First-principles data

Crystal, Symmetry, Method, Theoretical bandgap [eV], measured
Mg2HgZnSe4, I-42m, HSE06, 2.1, -
BaAu11In, C2/m, r2SCAN, 0.0, -
Pt2AgAu, P4mm, HSE06, 0.0, -
CuZnGe2O6, C2/c, HSE06, 3.7, -
Na6ICl5, C2/m, r2SCAN+rVV10, 5.0, -
Zr2RhCu, Amm2, r2SCAN, 0.0, -
Ga4AlSb5, R3m, GW (G0W0@r2SCAN), 0.9, "Al0.2Ga0.8Sb (alloy, F-43m): band gap 0.94 eV (300 K, cast ingot, p-type 8.6e17 to 2.8e18 cm-3, optical)"
La2P4O13, C2221, HSE06, 7.4, -
NaAgCl3, R-3c, HSE06, 0.0, -
Y3TcO7, C222_1, r2SCAN, 0.6, -
C18H42O2OsP2, P-1, HSE06, 3.6, -
Te, R-3, HSE06, 0.9, Te (P3121): band gap 0.33 eV (298 K)